r2SCAN+rVV10 run on bare GaN(10-10), surface Ga atom (bonded to 3 N, and to Cl of the adsorbate; level with the adsorbate-free surface's top heavy atom; one of 2 alike) beside intact adsorbed TiCl4, coverage 1.01 per nm² (remark: partly dissociated, with a bond stretched by over 18%) finished: minimum bond distance r_min(Ga–N) = 1.84 Å, maximum bond distance r_max(Ga–N) = 1.95 Å, r(Ga_surf–Cl_ads) = 2.38 Å